Calculated properties

RbPBr6 (space group C2/m), +3% biaxial strain in the (001) plane, other dimensions held by PBEsol (remark: without LO-TO splitting) -> highest phonon wavenumber at q = 0 (without LO–TO splitting) 351 1/cm
intermetallic LaYIr2Al (space group C2, #5) by HSE06 -> near-Fermi-level density of states (DOS, window half-width ≈ 0.4 eV) 0.430 states/eV per atom
magnesium yttrium arsenide Mg2YAs2 (space group P-3m1, #164) by PBEsol -> bulk elastic modulus 69 GPa
calcium palladium silver silicide CaPdAgSi2 (space group I-4m2, #119) by PET-OMAD-S (machine-learned potential) -> C44 49.04 GPa, ν_VRH 0.315, longitudinal wave speed cL in a polycrystal 5.154 km s⁻¹, speed of sound (shear waves, polycrystal) 2.681 km s⁻¹, ΘD (elastic) 343.0 K
Mg2GeSe4 (space group Fd-3m, #227), at 1.5 GPa by r2SCAN (remark: without LO-TO splitting) -> highest phonon wavenumber at q = 0 (without LO–TO splitting) 330 1/cm
intermetallic TaRhCoZn (space group I-4m2, #119), at 10 GPa by optB86b-vdW -> calculated E_gap 0.00 eV
CdHg2Zn2S5 (space group R3m) by HSE06 -> volume 23.4 Å3/atom
intermetallic MgScZr (space group P4/nmm, #129) by PBEsol -> C33 85.57 GPa, C44 50.59 GPa, Drude plasma energy ħω_p averaged over directions 3.352 eV, ωp (basal plane) 3.822 eV, c-axis unscreened plasma energy 2.117 eV, (ρλ)_avg over directions 17.82 10⁻¹⁶ Ω m²
hafnium niobium nitride HfNb2N (space group P4/nmm, #129), (001)-plane biaxial strain: +2% by r2SCAN (remark: without LO-TO splitting) -> highest phonon wavenumber at q = 0 (without LO–TO splitting) 569 1/cm
cobalt cyanamide (CoCN2) (space group P6_3/mmc, #194), (0001)-plane biaxial strain: -1% by r2SCAN -> strain along the (0001) plane normal 0.494 %
calcium gold silicide CaAuSi (space group P-6m2, #187) by HSE06 -> ΔHf -0.62 eV atom⁻¹
IrIn2 (space group I4/mcm) by HSE06 -> near-Fermi-level density of states (DOS, window half-width ≈ 0.2 eV) 0.475 states/eV per atom, GH 46.74 GPa, Young's modulus (Voigt–Reuss–Hill average) 117.6 GPa, C11 135.6 GPa, C12 86.62 GPa, C13 30.79 GPa